Computed values

With HISS, we obtain for Cl on O's site in amorphous In-Ga-Zn oxide (In:Ga:Zn = 4:2:3) (Fermi level at the conduction band minimum, against ½Cl2 and ½O2) (remark: a learned potential made the glass; not checked against measurements) a standard deviation over sites of the formation energy (charge +1) of 0.73 eV.

With HSE06 hybrid DFT, we obtain for a-Ga-Zn-O (Ga:Zn = 1:2) containing an H_i defect (E_F at the CBM, referenced to ½H₂) (remark: a learned potential made the glass; not checked against measurements) a standard deviation over sites of the formation energy (charge +1) of 0.24 eV and a standard deviation over sites of the formation energy (charge -1, counting only the hydride at -1) of 0.27 eV.

With DD-PBE0, we obtain for interstitial H in amorphous In-Zn oxide (In:Zn = 1:3) (Fermi level at the conduction band minimum, against ½H2) (remark: a learned potential made the glass; not checked against measurements; some of its traps are shallow in r2SCAN, and may ionise in a larger cell) a standard deviation over sites of the formation energy (charge -1) of 0.38 eV and a standard deviation over sites of the formation energy (charge -1, counting only the hydride at -1) of 0.22 eV.

With HISS, we obtain for interstitial Cl in amorphous In-Zn oxide (In:Zn = 2:1) (Fermi level at the conduction band minimum, against ½Cl2) (remark: a learned potential made the glass; not checked against measurements) a standard deviation over sites of the formation energy (charge -1) of 0.36 eV.

With HSE06 hybrid DFT, we obtain for interstitial O in amorphous In-Zn oxide (In:Zn = 1:2) (Fermi level at the conduction band minimum, against ½O2) (remark: a learned potential made the glass; not checked against measurements, and a related check on crystals missed) a standard deviation over sites of the formation energy (charge 0) of 0.20 eV and a standard deviation over sites of the formation energy (charge -2) of 0.44 eV.

With DD-PBE0, we obtain for one H atom captured in an O vacancy in a-InGaZnO_x (In:Ga:Zn = 5:1:3) (E_F at the CBM, chemical potentials referenced to ½O₂ and ½H₂) (remark: a learned potential made the glass; not checked against measurements) a standard deviation over sites of the formation energy (charge +1) of 0.37 eV.

With r2SCAN meta-GGA, we obtain for O interstitial in amorphous In-Ga-Zn-O (In:Ga:Zn = 1:2:1) (E_F at the CBM, referenced to ½O₂) (remark: a learned potential made the glass; not checked against measurements, and a related check on crystals missed) a standard deviation over sites of the formation energy (charge 0) of 0.19 eV and a standard deviation over sites of the formation energy (charge -2) of 0.36 eV.

Calculations on N on O's site in amorphous InGaZnO4 of low density (5.53 g/cm³) (Fermi level at the conduction band minimum, against ½N2 and ½O2) with HSE06 (relaxed in HSE06) (remark: a learned potential made the glass; not checked against measurements, and a related check on crystals missed) yield a standard deviation over sites of the formation energy (charge +1) of 0.48 eV, a standard deviation over sites of the formation energy (charge 0) of 0.19 eV and a standard deviation over sites of the formation energy (charge -1) of 0.18 eV.

Calculations on fluorine substituting for oxygen in amorphous indium zinc oxide with In:Zn = 1:1 (E_F at the CBM, chemical potentials referenced to ½F₂ and ½O₂) with r2SCAN meta-GGA (remark: a learned potential made the glass; not checked against measurements; the sites that gave a value needn't be typical; some sites trap no further electrons; some of its traps are shallow in r2SCAN, and may ionise in a larger cell) yield a standard deviation over sites of the formation energy (charge -1) of 1.12 eV.

Calculations on chlorine substituting for oxygen in amorphous indium gallium oxide with In:Ga = 1:2 (E_F at the CBM, chemical potentials referenced to ½Cl₂ and ½O₂) with HSE06 hybrid DFT (remark: a learned potential made the glass; not checked against measurements) yield a standard deviation over sites of the formation energy (charge +1) of 0.71 eV.

With DD-PBE0, we obtain for a-In-Ga-O (In:Ga = 2:1) containing an F_i defect (E_F at the CBM, referenced to ½F₂) (remark: a learned potential made the glass; not checked against measurements) a standard deviation over sites of the formation energy (charge -1) of 0.34 eV.

Calculations on V_O in a-In-Ga-Zn-O (In:Ga:Zn = 1:1:4) (E_F at the CBM, referenced to ½O₂) with HISS (remark: a learned potential made the glass; not checked against measurements) yield a standard deviation over sites of the formation energy (charge +2) of 0.69 eV.

Calculations on H interstitial in amorphous In-Ga-Zn-O (In:Ga:Zn = 2:3:1) (E_F at the CBM, referenced to ½H₂) with DD-PBE0 (remark: a learned potential made the glass; not checked against measurements) yield a standard deviation over sites of the formation energy (charge +1) of 0.23 eV and a standard deviation over sites of the formation energy (charge -1, counting only the hydride at -1) of 0.36 eV.

Calculations on an O vacancy holding two H in amorphous In-Zn oxide (In:Zn = 1:5) (E_F at the CBM, chemical potentials referenced to ½O₂ and ½H₂) with DD-PBE0 (remark: a learned potential made the glass; not checked against measurements) yield a standard deviation over sites of the formation energy (charge +2) of 0.42 eV and a standard deviation over sites of the formation energy (charge 0) of 0.36 eV.

With HISS, we obtain for one H sitting in an O vacancy of amorphous In-Ga oxide having In:Ga = 1:5 (E_F at the CBM, chemical potentials referenced to ½O₂ and ½H₂) (remark: a learned potential made the glass; not checked against measurements; some of its traps are shallow in r2SCAN, and may ionise in a larger cell) a standard deviation over sites of the formation energy (charge -1) of 0.43 eV.

With HSE06 hybrid DFT, we obtain for one N atom replacing one O atom in amorphous In-Ga-Zn oxide (In:Ga:Zn atomic ratio 1:4:1) (E_F at the CBM, chemical potentials referenced to ½N₂ and ½O₂) (remark: a learned potential made the glass; not checked against measurements, and a related check on crystals missed) a standard deviation over sites of the formation energy (charge +1) of 0.42 eV and a standard deviation over sites of the formation energy (charge -1) of 0.31 eV.

With r2SCAN meta-GGA, we obtain for Cl interstitial in amorphous In-Ga-Zn-O (In:Ga:Zn = 1:3:2) (E_F at the CBM, referenced to ½Cl₂) (remark: a learned potential made the glass; not checked against measurements) a standard deviation over sites of the formation energy (charge -1) of 0.35 eV.

Calculations on an O vacancy in amorphous In-Ga-Zn oxide (In:Ga:Zn = 10:1:1) (Fermi level at the conduction band minimum, against ½O2) with HISS (remark: a learned potential made the glass; not checked against measurements) yield a standard deviation over sites of the formation energy (charge +2) of 0.72 eV.

With HISS, we obtain for V_O in a-In-Ga-Zn-O (In:Ga:Zn = 3:1:1) (E_F at the CBM, referenced to ½O₂) (remark: a learned potential made the glass; not checked against measurements; some of its traps are shallow in r2SCAN, and may ionise in a larger cell) a standard deviation over sites of the formation energy (charge 0) of 0.50 eV.

Calculations on a V_O+2H complex in a-InGaZnO (In:Ga:Zn = 2:1:1) (E_F at the CBM, chemical potentials referenced to ½O₂ and ½H₂) with HISS (remark: a learned potential made the glass; not checked against measurements) yield a standard deviation over sites of the formation energy (charge +2) of 0.69 eV and a standard deviation over sites of the formation energy (charge 0) of 0.43 eV.

Calculations on an O vacancy holding two H in amorphous In2O3 (Fermi level at the conduction band minimum, against ½O2 and ½H2) with r2SCAN meta-GGA (remark: a learned potential made the glass; not checked against measurements) yield a standard deviation over sites of the formation energy (charge +2) of 0.31 eV and a standard deviation over sites of the formation energy (charge 0) of 0.48 eV.

Calculations on one H atom captured in an O vacancy in a-InGaZnO_x (In:Ga:Zn = 2:1:3) (E_F at the CBM, chemical potentials referenced to ½O₂ and ½H₂) with r2SCAN meta-GGA (remark: a learned potential made the glass; not checked against measurements) yield a standard deviation over sites of the formation energy (charge +1) of 0.37 eV.

With DD-PBE0, we obtain for H interstitial in amorphous In-Ga-Zn-O (In:Ga:Zn = 3:2:1) (E_F at the CBM, referenced to ½H₂) (remark: a learned potential made the glass; not checked against measurements; some of its traps are shallow in r2SCAN, and may ionise in a larger cell) a standard deviation over sites of the formation energy (charge -1) of 0.45 eV.

With DD-PBE0, we obtain for N on O's site in amorphous In-Ga oxide (In:Ga = 3:1) (Fermi level at the conduction band minimum, against ½N2 and ½O2) (remark: a learned potential made the glass; not checked against measurements, and a related check on crystals missed; a single hole may be bound too weakly) a standard deviation over sites of the formation energy (charge 0) of 0.18 eV.